First-principles data

Formula & Functional & Remark & Result \\
\hline
InAlP (In fraction 0.875)–InGaAs (In fraction 0.625) heterointerface grown on InP(001) & HSE06 + spin-orbit coupling & - & band offset CBM(second layer) − CBM(first layer) -0.544 eV; band offset VBM(first layer) − VBM(second layer) -0.493 eV; theoretical E$_{g}$(first layer) 1.573 eV; theoretical E$_{g}$(second layer) 0.536 eV \\
β-(In$_{0.125}$Ga$_{0.875}$)$_{2}$O$_{3}$–β-(Al$_{0.75}$In$_{0.25}$)$_{2}$O$_{3}$ heterointerface grown on β-Ga$_{2}$O$_{3}$(001) & a dielectric-dependent hybrid + spin-orbit coupling & - & band offset CBM(second layer) − CBM(first layer) 0.951 eV; theoretical E$_{g}$(first layer) 4.863 eV; theoretical E$_{g}$(second layer) 6.107 eV \\
In0.1875Al0.6875Ga0.125N/GaN on ZnO(0001) & HSE06 + spin-orbit coupling & - & band offset CBM(second layer) − CBM(first layer) -0.285 eV; theoretical E$_{g}$(first layer) 3.688 eV; theoretical E$_{g}$(second layer) 3.036 eV \\
Si0.71875Ge0.28125/Si0.84375Ge0.125Sn0.03125 on Si(001) & HSE06 + spin-orbit coupling & - & band offset CBM(second layer) − CBM(first layer) -0.063 eV; band offset VBM(first layer) − VBM(second layer) 0.042 eV; theoretical E$_{g}$(first layer) 0.915 eV; theoretical E$_{g}$(second layer) 0.894 eV \\
Hg$_{0.5}$Zn$_{0.5}$S$_{0.375}$Se$_{0.625}$–MgSSe (Se fraction 0.75) heterointerface grown on InP(001) & HSE06 + spin-orbit coupling & - & band offset CBM(second layer) − CBM(first layer) 1.600 eV; band offset VBM(first layer) − VBM(second layer) 1.015 eV; theoretical E$_{g}$(first layer) 1.009 eV; theoretical E$_{g}$(second layer) 3.623 eV \\
GaAs/Al0.4375Ga0.5625As0.375P0.625 on GaAs(001) & HSE06 + spin-orbit coupling & - & band offset CBM(second layer) − CBM(first layer) 0.103 eV; band offset VBM(first layer) − VBM(second layer) 0.425 eV; theoretical E$_{g}$(first layer) 1.304 eV; theoretical E$_{g}$(second layer) 1.832 eV \\
GaAsP (P fraction 0.125)–Al$_{0.5}$Ga$_{0.5}$As$_{0.75}$P$_{0.25}$ heterointerface grown on GaAs(001) & HSE06 + spin-orbit coupling & - & band offset CBM(second layer) − CBM(first layer) 0.160 eV; band offset VBM(first layer) − VBM(second layer) 0.339 eV; theoretical E$_{g}$(first layer) 1.401 eV; theoretical E$_{g}$(second layer) 1.899 eV \\
Al$_{0.6875}$Ga$_{0.3125}$As$_{0.375}$Sb$_{0.625}$–InAlAs (In fraction 0.5) heterointerface grown on InP(001) & HSE06 + spin-orbit coupling & - & band offset CBM(second layer) − CBM(first layer) -0.520 eV; band offset VBM(first layer) − VBM(second layer) 0.556 eV; theoretical E$_{g}$(first layer) 1.392 eV; theoretical E$_{g}$(second layer) 1.429 eV \\
In$_{0.3125}$Al$_{0.0625}$Ga$_{0.625}$As$_{0.8125}$Sb$_{0.1875}$–In$_{0.25}$Al$_{0.1875}$Ga$_{0.5625}$As$_{0.875}$Sb$_{0.125}$ heterointerface grown on InP(001) & HSE06 + spin-orbit coupling & - & band offset CBM(second layer) − CBM(first layer) 0.087 eV; band offset VBM(first layer) − VBM(second layer) 0.083 eV; theoretical E$_{g}$(first layer) 0.639 eV; theoretical E$_{g}$(second layer) 0.810 eV \\
β-Al$_{0.5}$In$_{0.25}$Ga$_{1.25}$O$_{3}$–β-(Al$_{0.125}$Ga$_{0.875}$)$_{2}$O$_{3}$ heterointerface grown on β-In$_{0.25}$Ga$_{1.75}$O$_{3}$(001) & a dielectric-dependent hybrid + spin-orbit coupling & - & band offset CBM(second layer) − CBM(first layer) -0.054 eV; theoretical E$_{g}$(first layer) 4.977 eV; theoretical E$_{g}$(second layer) 4.956 eV \\
In$_{0.125}$Al$_{0.375}$Ga$_{0.5}$P–InGaP (In fraction 0.0625) heterointerface grown on AlAs$_{0.3125}$P$_{0.6875}$(001) & HSE06 + spin-orbit coupling & - & band offset CBM(second layer) − CBM(first layer) 0.101 eV; band offset VBM(first layer) − VBM(second layer) -0.215 eV; theoretical E$_{g}$(first layer) 2.148 eV; theoretical E$_{g}$(second layer) 2.035 eV \\
Al0.5625Ga0.4375As0.75P0.25/GaP on GaP(001) & HSE06 + spin-orbit coupling & - & band offset CBM(second layer) − CBM(first layer) 0.297 eV; band offset VBM(first layer) − VBM(second layer) 0.233 eV; theoretical E$_{g}$(first layer) 1.689 eV; theoretical E$_{g}$(second layer) 2.218 eV \\
AlGaSb (Al fraction 0.0625)–In$_{0.25}$Al$_{0.3125}$Ga$_{0.4375}$Sb heterointerface grown on InAs(001) & HSE06 + spin-orbit coupling & - & band offset CBM(second layer) − CBM(first layer) 0.194 eV; band offset VBM(first layer) − VBM(second layer) 0.011 eV; theoretical E$_{g}$(first layer) 0.652 eV; theoretical E$_{g}$(second layer) 0.856 eV \\
LaAl$_{0.25}$Sc$_{0.75}$O$_{3}$–SrZr$_{0.5}$Hf$_{0.5}$O$_{3}$ heterointerface grown on SrZr$_{0.5}$Hf$_{0.5}$O$_{3}$(001) & a dielectric-dependent hybrid + spin-orbit coupling & this method failed a lab check: barrier for electrons & band offset CBM(second layer) − CBM(first layer) -0.507 eV \\
MgSSe (Se fraction 0.125)–HgZnSe (Hg fraction 0.375) heterointerface grown on ZnSe(001) & HSE06 + spin-orbit coupling & - & band offset CBM(second layer) − CBM(first layer) -1.473 eV; band offset VBM(first layer) − VBM(second layer) -1.670 eV; theoretical E$_{g}$(first layer) 4.234 eV; theoretical E$_{g}$(second layer) 1.091 eV \\
Zn$_{0.125}$Mg$_{0.875}$Se$_{0.5625}$Te$_{0.4375}$–Zn$_{0.75}$Cd$_{0.25}$Se$_{0.1875}$Te$_{0.8125}$ heterointerface grown on GaSb(001) & HSE06 + spin-orbit coupling & - & band offset CBM(second layer) − CBM(first layer) -0.250 eV; band offset VBM(first layer) − VBM(second layer) -0.857 eV; theoretical E$_{g}$(first layer) 2.730 eV; theoretical E$_{g}$(second layer) 1.623 eV \\
CaSnO3/SrZr0.25Ti0.75O3 on SrZr0.25Ti0.75O3(001) & a dielectric-dependent hybrid + spin-orbit coupling & this method failed a lab check: barrier for electrons & band offset CBM(second layer) − CBM(first layer) -0.421 eV \\
In$_{0.625}$Ga$_{0.375}$As$_{0.0625}$P$_{0.9375}$–AlAs heterointerface grown on AlAs(001) & HSE06 + spin-orbit coupling & - & band offset CBM(second layer) − CBM(first layer) 0.158 eV; band offset VBM(first layer) − VBM(second layer) 0.171 eV; theoretical E$_{g}$(first layer) 1.663 eV; theoretical E$_{g}$(second layer) 1.992 eV \\
AlGaAs (Al fraction 0.8125)–AlAsP (P fraction 0.5625) heterointerface grown on GaAs(110) & HSE06 + spin-orbit coupling & - & band offset CBM(second layer) − CBM(first layer) -0.276 eV; band offset VBM(first layer) − VBM(second layer) 0.304 eV; theoretical E$_{g}$(first layer) 1.961 eV; theoretical E$_{g}$(second layer) 1.989 eV \\
Ge/Si0.96875Ge0.03125 on Si0.4375Ge0.5625(001) & HSE06 + spin-orbit coupling & - & band offset CBM(second layer) − CBM(first layer) -0.668 eV; band offset VBM(first layer) − VBM(second layer) 0.737 eV; theoretical E$_{g}$(first layer) 0.688 eV; theoretical E$_{g}$(second layer) 0.757 eV \\
KTaO3/CaSnO3 on KTaO3(001) & a dielectric-dependent hybrid + spin-orbit coupling & this method failed a lab check: barrier for electrons & band offset CBM(second layer) − CBM(first layer) 0.436 eV \\
BiAlO$_{3}$–NaTaO$_{3}$ heterointerface grown on NaTaO$_{3}$(001) & a dielectric-dependent hybrid + spin-orbit coupling & this method failed a lab check: barrier for electrons & band offset CBM(second layer) − CBM(first layer) 0.993 eV \\
GaSb–InGaAs (In fraction 0.75) heterointerface grown on Al$_{0.3125}$Ga$_{0.6875}$Sb(001) & HSE06 + spin-orbit coupling & - & band offset CBM(second layer) − CBM(first layer) -0.858 eV; band offset VBM(first layer) − VBM(second layer) 0.460 eV; theoretical E$_{g}$(first layer) 0.557 eV; theoretical E$_{g}$(second layer) 0.159 eV \\
MgS0.3125Te0.6875/Hg0.25Cd0.75Se on GaSb(001) & HSE06 + spin-orbit coupling & - & band offset CBM(second layer) − CBM(first layer) -1.822 eV; band offset VBM(first layer) − VBM(second layer) 0.040 eV; theoretical E$_{g}$(first layer) 2.700 eV; theoretical E$_{g}$(second layer) 0.918 eV \\